Simulation summary

amorphous Si3N4 with 4.3 NH2 and 4.3 NH per nm², reaction N-H* + HfCl4 → N-HfCl3* + HCl at a full inhibitor layer of 1,2,4-triazole (bound by triazole + NH2* → C2H2N3* + NH3; 3.4 per nm²), less one molecule per cell,, 1.16 nm² cell by HSE06-D3(BJ)//r2SCAN+rVV10 (remark: not checked against measurements; an unconfirmed saddle; its edge-sharing tetrahedra may be unusually reactive; one patch of a glass that a learned potential made; the slab has a lower form) => transition-state level, with the zero of energy at the separated reactants 0.12 eV, energy barrier with respect to the adsorbed state 2.19 eV, ETS(inhibited) − ETS(uninhibited), each at its best site 1.62 eV
O-bound (ethylcyclopentadienyl)ruthenium fragment from the reaction of (EtCp)2Ru with surface O-H (byproduct EtCpH) on amorphous Al2O3 having 7.2 OH per nm², reaction Ru(EtCp)* + H2 → RuH* + EtCpH, 1.11 nm² of surface per supercell by optB88-vdW//r2SCAN+rVV10 (remark: not checked against measurements; a lower path may exist; a structure isn't fully relaxed; one patch of a glass that a learned potential made; the reference surface relaxed to a lower form; the slab has a lower form) => transition-state level, with the zero of energy at the separated reactants 1.08 eV
clean (0001) surface of ruthenium, reaction RuO4 → RuO3* + O* at a full inhibitor layer of acetylacetone (enol) (bound by Hacac → C5H7O2* + ½ H2; 2.5 per nm²), 1.57 nm² of surface per supercell by optB88-vdW//r2SCAN+rVV10 (remark: not checked against measurements; the inhibitors move aside, over an unknown barrier) => transition-state level, with the zero of energy at the separated reactants -3.14 eV, ETS(inhibited) − ETS(uninhibited), each at its best site 1.42 eV, reaction energy from the separated reactants to the adsorbed products -4.14 eV
methylated amorphous SiO2 with 2.8 Si-CH3/nm² and 1.4 OH/nm² (model of SiOCH), reaction [C4H9O3P]H* + RuO4 → [C4H9O3P]ORuO2(OH)* at a full inhibitor layer of butylphosphonic acid (bound by BuPO3H2 + OH* → PC4H10O3* + H2O; 0.7 per nm²), 1.45 nm² of surface per supercell by optB88-vdW//r2SCAN+rVV10 (remark: not checked against measurements; one patch of a glass that a learned potential made; the slab may have a lower form) => transition-state level, with the zero of energy at the separated reactants 0.57 eV, energy barrier with respect to the adsorbed state 1.06 eV, reaction energy from the separated reactants to the adsorbed products -1.30 eV
clean TiN(100), reaction [C4H9N]H* + Ru(EtCp)2 → [C4H9N]Ru(EtCp)* + EtCpH (Ru(EtCp)2 = bis(ethylcyclopentadienyl)ruthenium) at a full inhibitor layer of butylamine (bound by BuNH2 → C4H10N* + ½ H2; 5.6 per nm²), 1.78 nm² of surface per supercell by optB88-vdW//r2SCAN+rVV10 (remark: not checked against measurements; a structure isn't fully relaxed; from a constrained structure, not a true saddle) => transition-state level, with the zero of energy at the separated reactants 6.88 eV
clean (111) surface of copper, reaction C4H10O3P* + H2 → BuPO3H2 + H* at a full inhibitor layer of butylphosphonic acid (bound by BuPO3H2 → PC4H10O3* + ½ H2; 5.4 per nm²), 1.48 nm² of surface per supercell by r2SCAN+rVV10 (remark: this method missed its lab check on layers' densities and losses; the saddle may be that of another motion; the top comes before the co-reactant splits) => transition-state level, with the zero of energy at the separated reactants 0.90 eV
clean (110) surface of tungsten, reaction WOCl4 → WOCl3* + Cl* at a full inhibitor layer of butanethiol (bound by BuSH → C4H9* + S* + ½ H2; 2.7 per nm²), 1.48 nm² of surface per supercell by r2SCAN+rVV10 (remark: not checked against measurements; an unconfirmed saddle; the inhibitors move aside, over an unknown barrier; the top may be a constrained point on the way into the layer) => transition-state level, with the zero of energy at the separated reactants -0.86 eV
Cu2O(100) model of the Cu native oxide, with 5.6 bridging OH sites per nm², reaction Hf(NMe2)4 → Hf(NMe2)3* + NMe2* (Hf(NMe2)4 = tetrakis(dimethylamido)hafnium) at a full inhibitor layer of ethanol (bound by EtOH + OH* → C2H5O* + H2O; 5.6 per nm²), less one molecule per cell,, 1.43 nm² of surface per supercell by rev-vdW-DF2//r2SCAN+rVV10 (remark: not checked against measurements; an unconfirmed saddle) => transition-state level, with the zero of energy at the separated reactants 1.70 eV, energy barrier with respect to the adsorbed state 2.26 eV